DFT results

Within DFT (PBEsol), BaRhTeO6 (11-20) (P312, #149) (5.2 Å thick film) is found to have a conduction band minimum below the vacuum level of 5.29 eV.